Simulation summary

crystal  space group  case  experiment  functional  remark  result
Ir2 Ta1 Zr1  P4/mmm, tetragonal  -  -  GGA-PBEsol  -  energy of formation -0.66 eV per atom
Ba1 Ge2 Rh3  Imma, orthorhombic  neutral Ge vacancy, cell size N$_{atoms}$ = 36  -  GGA-PBEsol  -  mean outward shift of the defect site's first shell of neighbours -0.091 Å; largest shift of a host atom 0.366 Å
Fe1 Mn1 Ni3 Pd2 Pt1  Pm, monoclinic  -  -  optB86b-vdW  doubtful: it includes the strain energy of another functional's geometry  energy of mixing from FePt2Pd2Ni3 and FeMn2Pd2Ni3 in the P2/m structure -6.016 meV/atom
F4 K2 O2 Ru1  C2/m, monoclinic  neutral H in an interstitial position, 36-site supercell, all Δμ = 0 relative to the elemental phases  -  HSE06 hybrid DFT  doubtful: it includes the strain energy of another functional's geometry  defect formation energy -1.50 eV
MgZrRhIn  F-43m  neutral Zr vacancy, 32-atom cell, from the pure elements  -  GGA-PBEsol  -  defect formation energy 0.37 eV
Ba1 S3 Y2  P$\bar{3}$m1, trigonal  Br replacing S (next to 3 Ba and 3 Y), 16.7% Br doping  -  r2SCAN meta-GGA  -  lattice constant a 4.029 Å; lattice constant c 10.64 Å; mean distance from the doped site to its 6 nearest neighbours 3.262 Å; change in volume per atom 2.973 %
Au1 Sn1 (110) surface  P4/mmm, tetragonal  4.9-Å-thick slab  bulk Au1 Sn1 (B8_1, P63/mmc): band gap 0 eV (a metal, no gap)  GGA-PBEsol  -  calculated band gap 0.00 eV
Ca3 Ga3 Ge2 Pd1  P31m, trigonal  neutral Pd-on-Ge antisite, cell size N$_{atoms}$ = 54  -  vdW-DF-cx  -  density of states within about 0.4 eV of the Fermi level 0.346 states/eV per atom
Ag1 Cl7 Rb2  C2/m, monoclinic  -  -  HISS  -  calculated band gap 2.33 eV
Mo1 Sn5  I4/mcm, tetragonal  neutral Mo-on-Sn antisite (9-fold site), cell size N$_{atoms}$ = 24  -  HISS  -  density of states within about 0.4 eV of the Fermi level 0.331 states/eV per atom
MgHg2Te3  Cmc21  (100) surface, 13.7 Å film  -  r2SCAN meta-GGA  -  surface energy 0.12 J/m²
Ge3 Y5  P6$_3$/mcm, hexagonal  Sn replacing Ge, 1 in every 12 substituted  -  r2SCAN meta-GGA  -  lattice constant a 8.535 Å; lattice constant c 6.456 Å; mean distance from the doped site to its 11 nearest neighbours 3.283 Å; change in volume per atom 1.176 %
Cu1 V3 (010) surface  Cmmm, orthorhombic  9.7-Å-thick slab  -  r2SCAN meta-GGA  -  density of states within about 0.2 eV of the Fermi level 0.979 states/eV per atom
Pt5NiGeSi2  Amm2  (010) surface, 17.3 Å film  -  HISS  doubtful  work function 5.10 eV
Ni2 Sb1 Sc1 (110) surface  Fm$\bar{3}$m, cubic  8.7-Å-thick slab  -  r2SCAN meta-GGA  doubtful: it includes the strain energy of another functional's geometry  surface energy 1.09 J/m²
Al2 Nb1 Ta2  P4/mbm, tetragonal  -  -  GGA-PBEsol  -  density of states within about 0.2 eV of the Fermi level 0.346 states/eV per atom; shear modulus (Hill average) 106.9 GPa; Young's modulus (Hill average) 267.1 GPa; elastic constant C11 299.1 GPa; elastic constant C12 120.0 GPa; elastic constant C13 124.1 GPa